Simulation summary

α-NaVO2; r2SCAN meta-GGA; crystallographic density D_x 4.26 g/cm3
NaMoF6 (space group Fm-3m, no. 225); r2SCAN meta-GGA; crystallographic density D_x 2.69 g/cm3; energy relative to competing phases -35 meV per atom; cohesive energy of the solid 4.34 eV atom⁻¹
CaSc2HfO6 (space group R3); r2SCAN meta-GGA; crystallographic density D_x 5.40 g/cm3
Li2BeSiS4 (space group I-4, no. 82); r2SCAN meta-GGA; crystallographic density D_x 2.09 g/cm3; energy relative to competing phases -12 meV per atom
CaCo3(P2O7)2 (space group P21/c, no. 14); r2SCAN+U; crystallographic density D_x 3.78 g/cm3; energy relative to competing phases -3 meV per atom
Lu7Ni2 (space group C2/c, no. 15); DFT (PBE); crystallographic density D_x 10.02 g/cm3; energy relative to competing phases 10 meV per atom; cohesive energy of the solid 4.53 eV atom⁻¹; DOS at E_F 1.18 per eV per atom
NaTaO3 (space group Im-3, no. 204); r2SCAN meta-GGA; crystallographic density D_x 7.09 g/cm3; energy relative to competing phases -54 meV per atom; cohesive energy of the solid 6.41 eV atom⁻¹; vs expt.: NaTaO3 (Pnma): density = 7.127 g/cm³ (single crystal)
LiH4BO4 (space group C2); r2SCAN+rVV10; crystallographic density D_x 1.95 g/cm3; energy relative to competing phases 49 meV per atom; cohesive energy of the solid 4.51 eV atom⁻¹; vs expt.: LiH4BO4 (Pbca): density = 1.8 g/cm³ (298 K)
CoSbS (space group Pca21); r2SCAN+rVV10; crystallographic density D_x 7.17 g/cm3; energy relative to competing phases 27 meV per atom; cohesive energy of the solid 4.00 eV atom⁻¹; vs expt.: density = 7.02 g/cm³ (willyamite)
Zr2RuIr2Sn2 (space group P-4m2, no. 115); DFT (PBE); crystallographic density D_x 11.23 g/cm3; energy relative to competing phases 75 meV per atom; cohesive energy of the solid 6.38 eV atom⁻¹; DOS at E_F 0.34 per eV per atom
KLuCdF6 (space group P-6, no. 174); r2SCAN meta-GGA; crystallographic density D_x 6.44 g/cm3; cohesive energy of the solid 4.73 eV atom⁻¹
TaNiP (space group P-62m, no. 189); DFT (PBE); crystallographic density D_x 11.42 g/cm3; energy relative to competing phases 57 meV per atom; cohesive energy of the solid 6.17 eV atom⁻¹; DOS at E_F 0.48 per eV per atom
TaV2 (space group P63/mmc); r2SCAN meta-GGA; crystallographic density D_x 10.50 g/cm3; energy relative to competing phases -70 meV per atom; cohesive energy of the solid 5.90 eV atom⁻¹; DOS at E_F 0.75 per eV per atom
SrGe2Br6 (space group R3, no. 146); vdW-DF-cx; crystallographic density D_x 4.01 g/cm3; energy relative to competing phases 59 meV per atom
HfSeS (space group R3m, no. 160); r2SCAN meta-GGA; crystallographic density D_x 6.27 g/cm3; energy relative to competing phases 5 meV per atom
ZrCo2Ge2 (space group I4/mmm, no. 139); DFT (PBE); crystallographic density D_x 8.00 g/cm3; energy relative to competing phases 56 meV per atom; cohesive energy of the solid 5.22 eV atom⁻¹; DOS at E_F 0.59 per eV per atom
YB12 (space group Fm-3m, no. 225); r2SCAN meta-GGA; crystallographic density D_x 3.46 g/cm3; energy relative to competing phases -11 meV per atom; cohesive energy of the solid 6.30 eV atom⁻¹; DOS at E_F 0.07 per eV per atom; vs expt.: density = 3.43 g/cm³ (UB12 type, X-ray density)
Ti6AlGe (space group Amm2, no. 38); r2SCAN meta-GGA; crystallographic density D_x 4.80 g/cm3; energy relative to competing phases 98 meV per atom; cohesive energy of the solid 4.75 eV atom⁻¹; DOS at E_F 1.05 per eV per atom
RbMo3F6 (space group C2/m, no. 12); r2SCAN+U; crystallographic density D_x 3.96 g/cm3; energy relative to competing phases 416 meV per atom
LiFe(SO4)2 (space group P21/c); r2SCAN meta-GGA; crystallographic density D_x 3.11 g/cm3; energy relative to competing phases 11 meV per atom; cohesive energy of the solid 4.56 eV atom⁻¹
Tl3Ge2F11 (space group I4/mmm, no. 139); r2SCAN meta-GGA; crystallographic density D_x 5.82 g/cm3; cohesive energy of the solid 3.96 eV atom⁻¹
NaMnAsO4 (space group Pc); r2SCAN+U; crystallographic density D_x 3.22 g/cm3
Ti6CSb2N (space group Fm-3m, no. 225); DFT (PBE); crystallographic density D_x 6.11 g/cm3; energy relative to competing phases 127 meV per atom; cohesive energy of the solid 5.72 eV atom⁻¹; DOS at E_F 1.19 per eV per atom
Hf2IrGe (space group P21/m, no. 11); r2SCAN meta-GGA; crystallographic density D_x 13.77 g/cm3; energy relative to competing phases 18 meV per atom; cohesive energy of the solid 6.81 eV atom⁻¹; DOS at E_F 0.66 per eV per atom
ScVN2 (space group P63/mmc, no. 194); r2SCAN meta-GGA; crystallographic density D_x 5.31 g/cm3; energy relative to competing phases 70 meV per atom; cohesive energy of the solid 6.27 eV atom⁻¹
HfFeH3 (space group Cmcm, no. 63); r2SCAN meta-GGA; crystallographic density D_x 10.16 g/cm3; cohesive energy of the solid 3.93 eV atom⁻¹
KZnSb2 (space group P4/nmm, no. 129); r2SCAN+rVV10; crystallographic density D_x 4.96 g/cm3; cohesive energy of the solid 2.38 eV atom⁻¹; DOS at E_F 0.218 per eV per atom
NdC4SeBr (space group Pm, no. 6); r2SCAN+rVV10; crystallographic density D_x 4.27 g/cm3; energy relative to competing phases 76 meV per atom
Fe3GaGe2 (space group P6/mmm, no. 191); DFT (PBE); crystallographic density D_x 7.27 g/cm3; energy relative to competing phases -32 meV per atom; cohesive energy of the solid 4.32 eV atom⁻¹; DOS at E_F 0.41 per eV per atom
ordered TlI0.5Br0.5 (space group R-3m, no. 166); r2SCAN+rVV10; crystallographic density D_x 6.58 g/cm3; energy relative to competing phases 28 meV per atom; cohesive energy of the solid 2.72 eV atom⁻¹
K2AuH5 (space group P4/mmm, no. 123); DFT (PBE); crystallographic density D_x 3.19 g/cm3; energy relative to competing phases 39 meV per atom; cohesive energy of the solid 2.12 eV atom⁻¹
Ba2IrSi5 (space group Amm2, no. 38); r2SCAN meta-GGA; crystallographic density D_x 5.84 g/cm3; energy relative to competing phases 75 meV per atom; cohesive energy of the solid 4.80 eV atom⁻¹; DOS at E_F 0.37 per eV per atom